Computed values

r2SCAN+rVV10 run on α-cristobalite SiO₂(101) slab bearing 4.9 single silanols (≡Si-OH) per square nanometer of surface, band of the bend of SH bonded to Mo (one mode per cell) at the reacting site after the step O-MoCl4* + H2S → O-MoCl3(SH)* + HCl (earlier: MoCl5 binds at O-H and loses Cl as HCl), cell covering 1.6 square nanometres (remark: such values missed their lab check in r2SCAN+rVV10; the product may have lower forms) finished: harmonic wavenumber = 722 cm^-1, harmonic wavenumber ν̃ of the deuterated analogue (D instead of H) = 523 cm^-1